AuCu I, +1% biaxial strain in the (001) plane by revPBE+D3(BJ) => N(E) within ~0.2 eV of E_F 0.312 states/eV per atom, mean Fermi velocity ⟨v_F⟩ 11.40 10⁵ m/s
SrCaRu2O6 [I-42m], +1% biaxial strain in the (001) plane by GGA-PBE => N(E) within ~0.2 eV of E_F 0.502 states/eV per atom, electron spin polarization in an energy window around E_F -41.80 %, largest atomic spin magnetic moment 1.319 Bohr magnetons, ΔE vs. the undeformed cell 2.001 meV atom⁻¹, mean in-plane normal stress in the tension-positive convention 2.689 GPa